Simulation summary

Calculations on the (100) surface plane of HfGeTe (P4/nmm, No. 129) (t$_{film}$ = 3.8 Å) with PBEsol yield a density of states within about 0.2 eV of the Fermi level of 0.751 states/eV per atom.

With r2SCAN, we obtain for AgNa$_{2}$AsS$_{4}$ (Pmn2$_{1}$, No. 31) a formation energy of -0.64 eV/atom.

Calculations on trigonal Cs3RbK2Bi2 (P3m1, No. 156) with PBEsol yield a density of states within about 0.4 eV of the Fermi level of 0.764 states/eV per atom.

Calculations on Mn replacing Sc ($\mathrm{Mn_{Sc}}$) (site 2 of 5) in Sc$_{12}$FeAl$_{3}$ intermetallic (P4/mmm, No. 123) (sublattice concentration 1/24) with r2SCAN yield a density of states within about 0.4 eV of the Fermi level of 1.001 states/eV per atom and a largest spin moment on one atom of 4.180 μB.

Calculations on the (010) surface plane of ErSeO$_{3}$Cl (Pnma, No. 62) (t$_{film}$ = 10.4 Å) with SevenNet-l3i5 (machine-learned potential) yield a surface energy of 0.34 J/m2.

Calculations on the (001) surface plane of barium nickel germanide (BaNiGe) (Cmce, No. 64) (t$_{film}$ = 15.4 Å) with r2SCAN yield a work function of 3.82 eV.

Calculations on a neutral Te-site vacancy ($\mathrm{V_{Te}}$) in Pb$_{7}$Se$_{5}$Te$_{2}$ (C2/m, No. 12) (42 atoms per supercell, pure elements as reference) with PBEsol yield a formation energy of 2.00 eV.

With SCAN+rVV10, we obtain for B2 ScZn (Pm-3m) a density of states within about 0.4 eV of the Fermi level of 0.737 states/eV per atom.

With HSE12s, we obtain for titanium carbide (Ti$_{2}$C) (I4$_{1}$/amd, No. 141) a density of states within about 0.4 eV of the Fermi level of 0.365 states/eV per atom.

Calculations on a neutral Ti-site vacancy ($\mathrm{V_{Ti}}$) in Ti$_{2}$RuAl$_{3}$ intermetallic (P6$_{3}$/mmc, No. 194) (36 atoms per supercell, pure elements as reference) with PBEsol yield a formation energy of 2.77 eV.

Calculations on W replacing Mo ($\mathrm{W_{Mo}}$) in Ta$_{2}$MoPd intermetallic (P4/mmm, No. 123) (sublattice concentration 1/8) with PBEsol yield a substitution energy of 0.23 eV.

With HSE06, we obtain for a neutral C interstitial defect ($\mathrm{C_{i}}$) in In$_{2}$ZnPdPt$_{2}$Ti$_{3}$ (Amm2, No. 38) (supercell of 27 atoms) a density of states within about 0.4 eV of the Fermi level of 0.421 states/eV per atom.